DFT results

Within r2SCAN, interstitial C near the interface of SiO2 on the polar faces of 4H-SiC (model 3) (4.9 Å into the amorphous SiO2 from interface 1, the Si face, (0001), of 4H-SiC against SiO2, bonded to 1 O + 1 Si at charge +2, bonded to 1 O + 2 Si at charge -1) (remark: one site in one model; one charge is only metastable; includes a wider rearrangement of the stack; the defect moves or rebonds away from this site; not converged with the cell's size; its depth differs with its charge; the same calculation in HSE06 missed its lab check) is found to have a trap energy ET − EV for the +2/0 transition, with EV of 4H-SiC of -0.02 eV.
a vacancy on the C site near the Al2O3-on-4H-SiC(0001) interface (in 4H-SiC, 1.4 Å from Si-face Al2O3/4H-SiC(0001) interface 1, site coordinated by 4 Si) was studied in HSE06 (remark: one site in one model; the defect moves or rebonds away from this site; not converged with the cell's size; this method missed its lab check), where its trap energy ET − EV for the +4/+2 transition, with EV of 4H-SiC equals 0.27 eV, its +4/+2 transition level below the CBM of 4H-SiC equals 2.86 eV, its (+4/+2) charge transition level above the VBM of amorphous Al2O3 equals 1.86 eV and its trap level (+4/+2) below EC of a-Al2O3 equals 3.58 eV.